Q: What does r2SCAN+rVV10 give for the etch step (*O)2SiF2 + ClF3(g) → (*O)SiF3 + *OClF2 (ClF3 breaking the Si-O back bond; once the site has reacted with 1 HF) on amorphous SiO2 with 4.1 F per nm² (at the Si that starts bonded to F at 1.56, F at 1.57, O at 1.60 and O at 1.60 Å, whose 1.60 Å bond breaks, 1.45 nm² cell) (remark: not checked against measurements; one patch of a glass that a learned potential made; one site of one small amorphous model; the surface is metastable, as it has a lower form)?
A: The reactant adsorption energy (negative if bound) is -0.48 eV, the E_rxn (product minus isolated reactants) is -0.43 eV and the reaction energy from separated reactants to product at the most favorable site found is -1.11 eV.

Q: What does rev-vdW-DF2//r2SCAN+rVV10 give for the etch step (*Si)(*SiH)2Si(OCH3) + HCl(g) → (*Si)(*SiH)SiCl(OCH3) + *SiH2 (HCl breaking the Si-Si chain bond) on Si(110), with one H on each top Si atom (1.25 nm² cell) (remark: not checked against measurements)?
A: The reactant adsorption energy (negative if bound) is -0.23 eV and the E_rxn (product minus isolated reactants) is 0.27 eV.

Task: estimate the r2SCAN+rVV10 result for the reaction Si3H8(g) → SiH(SiH3)2* + H* (dissociative adsorption) at the two atoms of one dimer (bare Ge and bare Ge) on Ge(001)-(2×1):Cl surface, apart from the reacting sites (2.56 nm² cell) (remark: not checked against measurements).
Answer: adsorption energy before reaction (negative if bound) -0.90 eV and energy change on going from the separated reactants to the product -1.89 eV

Q: What does HSE06-D3(BJ)//r2SCAN+rVV10 with a ωB97M-V cluster correction give for the etch step (*N)2(*NH)Si(OCH3) + HF(g) → (*N)2SiF(OCH3)···*NH2 (HF adding across the Si-N back bond (to *NH)) on β-Si3N4(0001) with NH2 and NH coverages of 6.0 and 6.0 nm⁻² (1.50 nm² cell) (remark: not checked against measurements)?
A: The reactant adsorption energy (negative if bound) is -0.78 eV.